| compound | space group | system | theory | result | experiment |
|---|---|---|---|---|---|
| V5Al(100) surface | Cmmm | film 8.6 angstroms in thickness | HSE12s | density of states within about 0.2 eV of the Fermi energy 0.866 states/eV per atom | - |
| Al8N2P4SbAs | Amm2 | - | DFT-HSE06 | theoretical VBM–CBM gap 0.00 eV | - |
| SrSnS3 | R-3 | Sb incorporated on the Sn sublattice (Sb_Sn), site fraction 1/6 | DFT-r2SCAN | substitution energy 1.16 eV | - |
| Sr2Pd2Ag | P4/mbm | (100) surface, 18.5 Å film | r2SCAN+SOC | work function Φ 2.39 eV | - |
| ordered Ba0.2Ca0.8Se | C2/m | - | DFT-PBEsol | formation enthalpy -2.02 eV per atom | - |
| Sc8As3SeS4 | R-3m | I substituting for S (site 1 of 2), 1 in 8 | r2SCAN+SOC | density of states within about 0.4 eV of the Fermi energy 0.464 states/eV per atom | - |
| InGa2Te2Se | Cm | 2D sheet, 1L | r2SCAN+D3(BJ) | theoretical VBM–CBM gap 1.70 eV | - |
| RuPtNi2 | P4/mmm | - | HISS | density of states within about 0.4 eV of the Fermi energy 0.553 states/eV per atom | - |
| HfAg | - | (001) thin film, about 13 Å thick, with titanium in place of the outermost hafnium | DFT-PBEsol | density of states within about 0.2 eV of the Fermi energy 0.720 states/eV per atom; spin polarization near the Fermi level 39.24 %; maximum local spin moment 1.046 Bohr magnetons | - |
| 24R-SiC | R3m | - | DFT-r2SCAN | unit-cell parameter a 3.079 angstrom; c 60.41 angstrom | a = 3.08, c = 68 Å (27R) |
| ordered Ba0.5Ca0.5ZnGe | P-3m1 | neutral Ca vacancy defect (Vac_Ca), 24-atom cell, chemical potentials of the pure elements | PET-OMAD-S (machine-learned potential) | ΔEf 3.13 eV | - |
| ZrRhAg2 | I4/mmm | - | DFT-r2SCAN | volume 17.0 Å3/atom | - |